Calculated properties

Compound & Symmetry & Case & Theory & Conduction-band effective mass [mₑ] \\
\hline
chalcopyrite-type CuPN2 & - & - & TASK & 0.39 \\
ScHg2RbTe4 & #23 & [010]–[100] shear strain: +0.75% & HLE16 & 1.16 \\